Calculated properties

Sn4Ge4SeS7 (No. 1)
functional: r2SCAN+rVV10
density: 4.783 g/cc
average nearest-neighbor distance ⟨d_NN⟩: 2.485 Å
a-axis lattice constant: 4.474 Å
cell length b: 7.591 Å
lattice constant c: 10.93 Å
mean nearest-neighbour (NN) distance of sulfur for a coordination number of 3: 2.542 Å

KRhSe2 (11-20) (No. 166), d_slab = 3.9 Å
functional: GGA-PBEsol
remark: doubtful
WF: 3.73 eV

RuCu3Al6 (No. 156), Fe_{Al} (site 3 of 6), substituted fraction x = 1/24
functional: GGA-PBEsol
ΔE_sub: 1.67 eV

LaCu4Ga (No. 216), Ni_{Cu}, substituted fraction x = 1/16
functional: r2SCAN+rVV10
ΔE_sub: 0.11 eV

RbKBrI (110) (No. 123), d_slab = 6.9 Å
functional: MACE-MPA-0 (machine-learned potential)
E_surf: 0.10 J/m2

Sc2SiS (11-20) (No. 166), d_slab = 5.5 Å
functional: GGA-PBEsol
E_surf: 1.58 J/m2

γ′-Pt3Al (311), d_slab = 4.7 Å
functional: HSE
density of states N(E) averaged over approximately E_F ± 0.2 eV: 0.337 states/eV per atom

SnPSe3 (No. 14), S_{Se} (site 2 of 3), substituted fraction x = 1/24
functional: r2SCAN+rVV10
theoretical largest energy gap near the Fermi level: 1.892 eV
theoretical energy separation between the highest filled and lowest empty states: 1.892 eV
experiment: undoped SnPSe3 (P21/c): band gap 1.73 eV (single crystal)

Ti3SnN (No. 63), V_{Ti}[0] (15-fold site), 30-atom supercell
functional: r²SCAN
average nearest-neighbor outward relaxation at the defect site: 0.060 Å
largest atomic shift in the host crystal: 0.061 Å

V4Cr (10-11) (No. 166), d_slab = 13.8 Å
functional: r2SCAN-L
remark: doubtful: it includes the strain energy of another functional's geometry
E_surf: 2.94 J/m2

Ta4Nb2Si2C7P (Pm), close pair
functional: r²SCAN
remark: doubtful: the cells may differ in a second way, such as a distortion that only some of them made, so their differences needn't come from the stated change
pair interaction energy (negative = attractive): -3.440 eV

SnGe6Si (No. 146), Ge_{Sn}[0], vs. pure elements, 32 atoms/cell
functional: GGA-PBEsol
defect formation enthalpy ΔH_f: -0.04 eV